DFT results

1. BaMnO3 (P-6m2): r2SCAN meta-GGA maximum altermagnetic spin splitting 0.05 eV, E(lowest non-altermagnetic order) − E(lowest altermagnetic order) 5.1 meV per magnetic atom
2. Na2Mn2As2O7(AsO4) (C2), element: Na: r²SCAN+U average Na binding energy 4.34 eV per atom, average voltage for full Na extraction 4.34 V, volume expansion on Na insertion, relative to the empty host 9.3 %, E_hull of the fully Na-depleted phase (that phase excluded from the hull) 155 meV per atom, V_avg for complete Na removal 4.34 V
3. BaYbHf2O6 (barium ytterbium hafnium oxide) (Pmc2_1): DFT (PBE) magnetic moment 0.00 μ_B/atom
4. CdTa2O6 (cadmium tantalum oxide) (P2_1/c): DFT (PBE) magnetic moment 0.00 μ_B/atom
5. LuHO (P4/nmm): vdW-DF-cx crystal density 8.48 g/cc, energy relative to the most stable decomposition products 141 meV per atom
6. Cs2BiCrF6 (I4/mmm): r²SCAN+U crystal density 5.14 g/cc, energy relative to the most stable decomposition products 221 meV per atom
7. RbCaCl3 (rubidium calcium chloride) (R-3): HSE06 hybrid DFT theoretical energy gap 6.82 eV
8. AlB2-type UB2: r2SCAN meta-GGA (remark: the magnetic order is undecided) highest magnetic moment on any atom 1.02 Bohr magnetons, magnetisation μ0M 0.42 T, abs(P(EF)) 20 %, energy advantage of parallel spin alignment over the best alternative arrangement 2.4 meV per magnetic atom
9. LiGa2IBr6 (P21): DD-RSH-CAM with spin-orbit coupling theoretical energy gap 5.95 eV
10. Hf6NiSi3 (hafnium nickel silicide) (Amm2): r2SCAN meta-GGA formation energy per atom -0.70 eV per atom
11. MgSn2F6 (magnesium tin fluoride) (Pmn2_1): r2SCAN meta-GGA crystal density 4.49 g/cc, energy relative to the most stable decomposition products 24 meV per atom, cohesive energy Ec 4.36 eV per atom
12. Ta8W3Re5S2 (P4mm): r2SCAN meta-GGA crystal density 16.66 g/cc, energy relative to the most stable decomposition products 71 meV per atom, cohesive energy Ec 7.76 eV per atom, electronic DOS g(EF) 0.44 per eV per atom
13. Tl2SnTe2 (thallium tin telluride) (Cm): r²SCAN+rVV10 theoretical energy gap 0.53 eV
14. KNaTi2O5 (potassium sodium titanium oxide) (Cm): r2SCAN meta-GGA formation energy per atom -2.88 eV per atom
15. La4Al3O10 (lanthanum aluminum oxide) (I4/mmm): DFT (PBE) formation energy per atom -3.19 eV per atom
16. CsS (cesium sulfide) (P-62m): HSE06 hybrid DFT theoretical smallest direct gap 2.67 eV
17. V3Sn2Se2 (vanadium tin selenide) (C2): r2SCAN meta-GGA crystal density 6.62 g/cc, energy relative to the most stable decomposition products 237 meV per atom, cohesive energy Ec 4.06 eV per atom
18. Ag2HgSnS4 (silver mercury tin sulfide) (P-42c): r²SCAN+rVV10 volume 24.3 Å³ per atom
19. CaC2 (calcium carbide) (Pnma): r2SCAN meta-GGA magnetic moment 0.00 μ_B/atom
20. Ta2NbSiB (Cmmm): DFT (PBE) volume 14.3 Å³ per atom
21. half-Heusler ZrCoSb: HSE06 hybrid DFT theoretical smallest direct gap 2.53 eV
22. PdF2 (palladium fluoride) (Pa-3): r2SCAN meta-GGA crystal density 6.33 g/cc, energy relative to the most stable decomposition products -107 meV per atom, cohesive energy Ec 3.37 eV per atom; vs experimental value: PdF2 (phase not stated): cohesive energy 3.46 eV per atom (heats of formation); PdF2 (tetragonal, P42/mnm): density 5.8 g/cm³
23. RbVOF3 (P4mm): r²SCAN+rVV10 formation energy per atom -3.07 eV per atom
24. Ga2(HPO3)3 (P1): DFT (PBE) formation energy per atom -1.64 eV per atom
25. LiBO2 (P2_12_12_1): r2SCAN meta-GGA crystal density 2.87 g/cc, energy relative to the most stable decomposition products 8 meV per atom, cohesive energy Ec 5.92 eV per atom; vs experimental value: LiBO2 (phase not stated): density 2.18 g/cm³ (298 K, monoclinic)
26. BaNb4O6 (P4/mmm): r2SCAN meta-GGA magnetic moment 0.00 μ_B/atom
27. CaMnC (calcium manganese carbide) (P4/nmm): r2SCAN meta-GGA volume 16.4 Å³ per atom
28. MgCl2 (Pa-3): vdW-DF-cx magnetic moment 0.00 μ_B/atom
29. MnF3 (manganese fluoride) (Imma): r²SCAN+U highest magnetic moment on any atom 3.47 Bohr magnetons, magnetisation μ0M 0.84 T, abs(P(EF)) 100 %, energy advantage of parallel spin alignment over the best alternative arrangement 117 meV per magnetic atom; vs experimental value: MnF3 (monoclinic, C2/c): ordered moment 4 μB (for Mn, 4.2 K)
30. SrCoF4 (strontium cobalt fluoride) (I4_1/a), double counting: following, kelvin: 600: PBEsol+DMFT at 600 K, paramagnetic DMFT band gap in the paramagnetic phase 7.5 eV, largest long-time local moment (z component, paramagnetic DMFT) 2.9 Bohr magnetons, largest unscreened (instantaneous) local moment along one axis within DMFT 2.95 Bohr magnetons
31. ilmenite-type MnGeO3 (R-3): PBE+U crystal density 5.33 g/cc; vs experimental value: MnGeO3 (orthopyroxene, Pbca): density 4.777 g/cm³ (calculated from lattice constants, X-ray diffraction)
32. K2PdI2Br4 (C2/m): r²SCAN+rVV10 magnetic moment 0.00 μ_B/atom